DFT results

CuAuZr (P$\bar{6}$m2, no. 187) | DFT (r2SCAN) | lattice constant a: 4.472 Å | lattice constant c: 2.934 Å
NbTa$_{2}$AsP$_{2}$ (Amm2, no. 38) | r2SCAN+D3(BJ)-ATM | calculated band gap: 0.00 eV
Ge4Sn2SeTe5 (Cm) | hybrid DFT (HSE06) (remark: doubtful: the cells may differ in a second way, such as a distortion that only some of them made, so their differences needn't come from the stated change) | hole mass (harmonic mean over directions): 0.512 m_e
CrSc$_{2}$H$_{6}$ (Fm$\bar{3}$m, no. 225), Mo substitutional on Cr ($\mathrm{Mo_{Cr}}$), 1 out of 4 | DFT (r2SCAN) | calculated widest gap near the Fermi level: 0.750 eV | calculated gap between filled and empty levels: 0.750 eV
AlIrBaO$_{6}$ (P312, no. 149), neutral interstitial Ar atom ($\mathrm{Ar_{i}}$), relative to the pure elements, supercell of 54 atoms | AM05 (remark: doubtful: it includes the strain energy of another functional's geometry) | formation energy: 2.13 eV
full-Heusler AlCo$_{2}$Mn, Fe substitutional on Co ($\mathrm{Fe_{Co}}$), 1 out of 16 | DFT (PBEsol) (remark: doubtful) | density of states within about 0.4 eV of the Fermi level: 0.706 states/eV per atom | spin polarisation near the Fermi level: 71.34 % | net spin moment of the cell: 31.05 μB | largest spin moment on one atom: 2.606 μB
CuP$_{4}$, (010)-oriented slab, slab thickness of about 7 Å | hybrid DFT (HSE06) | calculated band gap: 0.00 eV
AuPt$_{2}$Ba$_{6}$ (P$\bar{3}$1m, no. 162), (10$\bar{1}$0) slab, 13.7 Å slab | DFT (PBEsol) | surface energy: 0.57 J/m2
NiTbBC (P4/nmm, no. 129), Pd substitutional on Ni ($\mathrm{Pd_{Ni}}$), 1 out of 8 | DFT (PBEsol) | substitution energy: 0.12 eV
Y$_{6}$CSe$_{3}$S$_{2}$ (C2/m, no. 12), (010) slab, 5.8 Å slab | DFT (LDA) | density of states within about 0.2 eV of the Fermi level: 0.722 states/eV per atom
ordered PtSe$_{1.5}$Te$_{0.5}$ (Pm, no. 6), 2D slab, 1-layer-thick film | r2SCAN+D3(BJ) | cleavage energy: 0.45 J/m2
Al$_{3}$Ga$_{3}$NAs$_{5}$ (Pm, no. 6), neutral vacant Ga site ($\mathrm{Va_{Ga}}$) (site 3 of 3), relative to the pure elements, supercell of 24 atoms | DFT (PBEsol) | formation energy: 2.98 eV
PbKF$_{2}$Br (Cmcm, no. 63) | hybrid DFT (HSE06) | calculated smallest direct gap: 5.264 eV
Mn$_{8}$N, (111)-oriented slab, thickness of about 8 Å, with substitution of the outermost Mn by Fe | DFT (PBEsol) (remark: doubtful) | mean distance to the nearest neighbour: 2.000 Å | height between the outermost atoms: 6.274 Å | distance from a replaced site to the nearest atom of the rest of the film: 1.844 Å
RuNb$_{7}$ (I4/mmm, no. 139), (100) slab, 11.4 Å slab | hybrid DFT (HSE06) (remark: doubtful: it includes the strain energy of another functional's geometry) | surface energy: 2.50 J/m2
NaBeP (P-6m2) | MACE-MPA-0 (machine-learned potential) | bulk modulus: 64 GPa